Calculated properties

Within PBE0-D3(BJ), the gas-phase reaction [Ca(OEt)2]2 → 2 Ca(OEt)2 (remark: not checked against measurements) is found to have a dissociation enthalpy (T = 298 K) of 240.6 kJ mol⁻¹ and a reaction entropy ΔSr (298 K, 1 bar) of 217 J/(mol K).